First-principles data

PtN2O2 (space group R-3m, No. 166), (0001)-plane biaxial strain: +4.5% by DFT (LDA) (remark: doubtful: it relaxed to a cell whose proportions differ from the given one's by over 8%) → energy relative to the unstrained cell 40.02 meV/atom, mean in-plane stress, positive in tension 11.22 GPa